We ran GGA-PBE on a neutral missing Mg atom (v_{Mg}) in spinel MgGa2O4 (28-atom supercell) and found that its M_tot per cell is 2 μB and its maximum site-projected spin moment is 0.394 μB.

When P on the S site (P_{S}) in ordered Mg0.5Zn0.5S0.25Se0.75 (#156) (sublattice concentration 1/4) is calculated with GGA-PBEsol (remark: doubtful: the moment doesn't fit the electron count, so bands are partly filled on this k-mesh), the M_tot per cell is 0.778 μB and the maximum site-projected spin moment is 0.196 μB.

We ran GGA-PBEsol on Hg on the In site (Hg_{In}) in ordered In0.5Ga0.5AlO3 (#8) (sublattice concentration 1/4) and found that its M_tot per cell is 1 μB and its maximum site-projected spin moment is 0.214 μB.

When a neutral missing O atom (v_{O}) (next to 4 Zr) in ordered Hf0.2Zr0.8O2 (#87) (45-atom supercell) is calculated with optB88-vdW, the M_tot per cell is 1.935 μB and the maximum site-projected spin moment is 0.169 μB.

When Pb on the Al site (Pb_{Al}) in ordered Ga0.5Al0.5B2N3 (#8) (sublattice concentration 1/6) is calculated with GGA-PBE, the M_tot per cell is 1 μB and the maximum site-projected spin moment is 0.199 μB.

When a neutral missing Li atom (v_{Li}) (site 1 of 2) in ordered LiTa0.5Nb0.5O3 (#146) (40-atom supercell) is calculated with AM05, the M_tot per cell is 0.999 μB and the maximum site-projected spin moment is 0.109 μB.

We ran GGA-PBE on a neutral Ge vacancy (site 1 of 2) in Ge2SiN4 (Cc) (28-atom cell) and found that its M_tot per cell is 4 μB and its maximum site-projected spin moment is 0.719 μB.

We ran GGA-PBEsol on a neutral missing Br atom (v_{Br}) in vacancy-ordered double perovskite Cs2PtBr6 (#225) (36-atom supercell) and found that its M_tot per cell is 0.998 μB and its maximum site-projected spin moment is 0.424 μB.

When Cd substituting for B in calcite-type GaBO3 (R-3c) (1 in 8) is calculated with PBEsol+U, the M_tot per cell is 1 μB and the maximum site-projected spin moment is 0.181 μB.

We ran LDA on a neutral missing Zn atom (v_{Zn}) in ordered Mg0.75Zn0.25O (#221) (32-atom supercell) (remark: doubtful) and found that its M_tot per cell is 0.240 μB and its maximum site-projected spin moment is 0.013 μB.

When Ge on the As site (Ge_{As}) in CaMgAsI (#25) (sublattice concentration 1/8) is calculated with GGA-PBEsol, the M_tot per cell is 1 μB and the maximum site-projected spin moment is 0.143 μB.

We ran GGA-PBE on In on the Sn site (In_{Sn}) in Na6Sn2S7 (#15) (sublattice concentration 1/4) (remark: doubtful) and found that its M_tot per cell is 0.998 μB.

When neutral H at an interstitial site (H_{i}) in YAlO3 (#155) (40-atom supercell) is calculated with r²SCAN, the M_tot per cell is 1 μB and the maximum site-projected spin moment is 0.287 μB.

When neutral F at an interstitial site (F_{i}) in monoclinic NaOH (24-atom supercell) is calculated with TPSS, the M_tot per cell is 0.999 μB and the maximum site-projected spin moment is 0.160 μB.

When Mg substituting for Ga in Zn3GaAlO6 (R3m) (1 in 4) is calculated with GGA-PBEsol (remark: doubtful), the M_tot per cell is 0.253 μB and the maximum site-projected spin moment is 0.042 μB.

When S on the Cl site (S_{Cl}) in Ca2H2ClBr (#99) (sublattice concentration 1/4) is calculated with LDA, the M_tot per cell is 0.926 μB and the maximum site-projected spin moment is 0.615 μB.

When Ge on the Ga site (Ge_{Ga}) in ordered Ga0.5Al1.5O3 (#146) (sublattice concentration 1/4) is calculated with LDA, the M_tot per cell is 0.966 μB and the maximum site-projected spin moment is 0.197 μB.

We ran GGA-PBEsol on a neutral missing Cr atom (v_{Cr}) in O3-NaCrO2 (#166) (28-atom supercell) (remark: not the ground state) and found that its M_tot per cell is 15 μB and its maximum site-projected spin moment is 2.438 μB.

When a neutral missing Sc atom (v_{Sc}) (site 2 of 2) in ordered Sc0.5In0.25Al0.25N (#8) (32-atom supercell) is calculated with GGA-PBE (remark: doubtful: the moment doesn't fit the electron count, so bands are partly filled on this k-mesh), the M_tot per cell is 1.803 μB and the maximum site-projected spin moment is 0.288 μB.

When Se on the N site (Se_{N}) (site 2 of 8) in ordered Si1.5Ge1.5N4 (#6) (x_Se = 6.25%) is calculated with AM05, the M_tot per cell is 1 μB and the maximum site-projected spin moment is 0.304 μB.

We ran GGA-PBE on a neutral missing La atom (v_{La}) in rhombohedral AlLaO3 (40-atom supercell) (remark: doubtful: the moment doesn't fit the electron count, so bands are partly filled on this k-mesh) and found that its M_tot per cell is 1.358 μB and its maximum site-projected spin moment is 0.060 μB.

When Se substituting for Cl (site 2 of 4) in KFeCl4 (P21/c) (1 in 16) is calculated with GGA-PBEsol, the M_tot per cell is 19 μB and the maximum site-projected spin moment is 3.724 μB.

We ran r2SCAN+D3(BJ) on a neutral missing Ga atom (v_{Ga}) (site 2 of 2) in defect chalcopyrite HgGa2Se4 (35-atom supercell) and found that its M_tot per cell is 1 μB and its maximum site-projected spin moment is 0.138 μB.

When a neutral missing Cd atom (v_{Cd}) (site 1 of 2) in ordered Cd0.75Zn0.25Te0.5Se0.5 (#35) (32-atom supercell) is calculated with RPBE+D3 (remark: doubtful: the moment doesn't fit the electron count, so bands are partly filled on this k-mesh), the M_tot per cell is 0.600 μB and the maximum site-projected spin moment is 0.070 μB.

When Si on the N site (Si_{N}) in Ca2NCl (#166) (sublattice concentration 1/7) is calculated with GGA-PBE, the M_tot per cell is 1 μB and the maximum site-projected spin moment is 0.621 μB.

We ran HSE on Sb on the Se site (Sb_{Se}) in ordered InTe0.5Se0.25S0.25 (#156) (sublattice concentration 1/4) (remark: doubtful) and found that its M_tot per cell is 0.500 μB and its maximum site-projected spin moment is 0.105 μB.

We ran GGA-PBEsol on Zr on the Lu site (Zr_{Lu}) (next to 6 S) in LuSF (#166) (x_Zr = 12.5%) (remark: doubtful) and found that its M_tot per cell is 0.122 μB and its maximum site-projected spin moment is 0.044 μB.

When a neutral missing Ti atom (v_{Ti}) (site 1 of 3) in ordered Zr0.25Ti0.75O2 (#3) (24-atom supercell) is calculated with r²SCAN, the M_tot per cell is 4 μB and the maximum site-projected spin moment is 0.781 μB.

When Ni on the Zn site (Ni_{Zn}) (site 1 of 2) in Mg3CdZn2O6 (#156) (sublattice concentration 1/6) is calculated with GGA-PBE (remark: doubtful: the moment doesn't fit the electron count, so bands are partly filled on this k-mesh), the M_tot per cell is 2.125 μB and the maximum site-projected spin moment is 1.523 μB.

When a neutral Mg vacancy in MgCr2O4 (Fd-3m) (28-atom cell) is calculated with r²SCAN (remark: not the ground state), the M_tot per cell is 22 μB and the maximum site-projected spin moment is 2.771 μB.

When N on the O site (N_{O}) (site 1 of 3) in ordered Ge0.25Si0.75O2 (#65) (sublattice concentration 1/16) is calculated with rVV10, the M_tot per cell is 1 μB and the maximum site-projected spin moment is 0.543 μB.

When Pb on the Al site (Pb_{Al}) (next to 3 As and 1 P) in ordered AlP0.5As0.5 (#160) (-1% biaxial strain in the (0001) plane (cubic {111}), 1 in 14 substituted) is calculated with HSE (remark: doubtful), the M_tot per cell is 0.000 μB and the maximum site-projected spin moment is 0.000 μB.